{"formula": "monoclinic Li2BaCaH6", "sg": "Cm", "xc": "PBEsol", "theoretical band gap [eV]": 1.83}